Compound  System  Functional  Remark  Result
reaction Si2H6* → SiH3SiH2* + H* on Si-terminated CoSi2(111) precovered with 0.7 iPr-dad per nm²  1.49 nm² cell, iPr-dad: 1,4-diisopropyl-1,4-diazabutadiene  optB88-vdW//rev-vdW-DF2  not checked against measurements  ΔE_rxn (species adsorbed separately) -0.86 eV
decomposition of surface-bound CH2C(C)C(C)CH2 to 2 surface-bound CH2CC fragments on aluminum/ruthenium-terminated RuAl(110)  -  rev-vdW-DF2  not checked against measurements  ΔE_rxn (species adsorbed separately) 0.53 eV
H-terminated Si0.5Ge0.5(100)-(2×1) with one H per dimer atom  etch step (*Si)GeH3 → *SiH + GeH2(g) (GeH2 leaving; once the site has reacted with 2 H2), at the Ge initially coordinated to three H (1.53, 1.53, 1.54 Å) and one Si (2.40 Å), cleavage of its 1.53 and 2.40 Å bonds, 1.22 nm² surface cell  r²SCAN+rVV10  this method missed its lab check on desorption; may include the relief of strain in an etched pit; one random arrangement of the alloy  net energy change of the reaction ending in isolated products 2.00 eV
the reaction HCl* → Cl* + H* on Si-terminated TaSi2(10-12) precovered with 5.9 Si per nm²  1.53 nm² cell  rev-vdW-DF2  not checked against measurements; the search may have missed a lower arrangement of the layer  ΔE_rxn (species adsorbed separately) -1.20 eV
β-Si3N4(0001) with 6.0 surface NH2 and 6.0 surface NH species per square nanometre  reaction N-AlCl2* + NH3 + NH3 → N-AlCl(NH2)* + NH3·HCl (co-reactant's ligand exchange; following N-H* + AlCl3 → N-AlCl2* + HCl; the grafted Al is bonded to one N and two NH2 of the surface), surface supercell of 1.50 nm²  r²SCAN+rVV10  not checked against measurements; other bonds change too  pre-desorption reaction energy, from separated reactants to adsorbed products -0.61 eV
La2Hf2O7 with an amorphous structure  reaction Hf-O + HF → Hf-F + H-O of one molecule with one Hf-O bond, lowest identified by screening such bonds  r²SCAN on r²SCAN+rVV10 geometries  the same calculation in r2SCAN+rVV10 missed its lab check on reaction energies; a learned potential made the glass; the search is unsure in glasses with a metal; may be too high, as the bonds picked for it gave no value; the attacked bond doesn't fully break  energy of reaction from the separated gas molecule and glass, negative when energetically favored -1.47 eV
AlFI(a) → AlI(a) + F(a) on the Al-terminated (100) face of NiAl  -  r²SCAN+rVV10//rev-vdW-DF2  this method puts whole depositions too far uphill  ΔE_rxn (species adsorbed separately) -0.54 eV
reaction Hf(MeCp)(NH)* → Hf(MeCp)* + NH* on Hf/N-terminated HfN(100)  -  rev-vdW-DF2  this method puts whole depositions too far uphill  ΔE_rxn (species adsorbed separately) 2.08 eV
amorphous SiO2 surface with 1.4 free OH/nm²  etch step (*O)3Si(OH) + HF(g) + NH3(g) → (*O)3SiF + H2O(g) + NH3(g) (HF replacing OH, with NH3 as the proton's relay), at the Si atom initially coordinated to four O atoms at 1.62, 1.64, 1.64 and 1.66 Å, breaking the 1.62 Å bond, 1.45 nm² supercell  rev-vdW-DF2//r²SCAN+rVV10  not checked against measurements; one patch of a glass that a learned potential made; one site of one small amorphous model; other bonds change too; the surface is metastable, as it has a lower form  energy of reaction for infinitely separated reactants and products -0.38 eV
GaF3(01-12) at its fivefold site  ligand transfer F* + SiCl4 → Cl* + SiFCl3, which hands Cl to a top Ga atom (originally bonded to 5 F; already with 2 Cl in place of as many F), 2.01 nm² cell  RPBE//r²SCAN+rVV10  not checked against measurements; other bonds change too; the ligand ends on another atom  reaction energy at infinite separation of both reactants and products -0.70 eV; energy of the desorbed gaseous product relative to its adsorbed state -0.91 eV
decomposition of surface-bound NH3 to surface-bound NH2 and H on Mo(321) with 3.6 coadsorbed N(CH3)2 per nm²  A = 1.11 nm²  r²SCAN+rVV10//rev-vdW-DF2  not checked against measurements  ΔE_rxn (species adsorbed separately) -1.57 eV
reaction Mo(C6H6)* → Mo(cyclo[CCHCHCHCHCH])* + H* on Si-terminated Mo5Si3(110)  -  RPBE//rev-vdW-DF2  this method puts whole depositions too far uphill  ΔE_rxn (species adsorbed separately) 0.97 eV
hfac* → CF3C(O)CC(CF3)O* + H* on the Rh(100) surface  hfac: hexafluoroacetylacetonate  optB88-vdW//rev-vdW-DF2  not checked against measurements  ΔE_rxn (species adsorbed separately) -0.17 eV
SiH3Cl* dissociation to SiH2Cl* and H* on C6H6-precovered (1.7 nm⁻²), Si-terminated C54-TiSi2(111)  A = 1.82 nm²  optB88-vdW//rev-vdW-DF2  not checked against measurements; a pose with a barely broken bond is lower; an adsorbed state may be short-lived  ΔE_rxn (species adsorbed separately) -0.52 eV
reaction HfCpCl3* → Hf(cyclo[CCHCHCHCH])Cl3* + H* on Si-terminated HfSi(210) (axes b < c < a)  -  rev-vdW-DF2  this method puts whole depositions too far uphill; an adsorbate's ring lies on the surface, and has nearly left its metal  ΔE_rxn (species adsorbed separately) 0.04 eV
the reaction O2* → 2 O* on Ru(0001) precovered with 2.9 PF3 per nm²  1.02 nm² cell  rev-vdW-DF2  not checked against measurements; an adsorbed state may be short-lived  ΔE_rxn (species adsorbed separately) -3.76 eV